Computed values

| compound | space group | system | functional | remark | result |
|---|---|---|---|---|---|
| wurtzite ZnO | P63mc, No. 186 | defect pair of a Zn monovacancy and a Sn-for-Zn substitution (V_Zn–Sn_Zn), charge +2, spin 1, about Cs symmetry, nucleus: Zn with 4 O at 1.94 to 2.00 Å, 2.0 Å from the atom with the most spin, mean of 2 alike | DD-PBE0 on HSE06 geometries | the isotropic part lacks core polarization | ⁶⁷Zn isotropic hyperfine interaction A_iso -9.78 MHz; ⁶⁷Zn dipolar hyperfine coupling T (A∥ = a_iso + 2T) -0.97 MHz |
| transition state of the gas-phase reaction RuCp2 + C6H5OH → Ru(OC6H5)Cp + CpH | - | singlet path; second reactant: a molecular model of a phenolic hydroxyl; surface modeled: an oxidised carbon mask, or a resist | ωB97X-D3(BJ) | - | imaginary-mode wavenumber (magnitude) 1237 cm⁻¹; Hirshfeld fragment charge (first reactant) 0.16 e |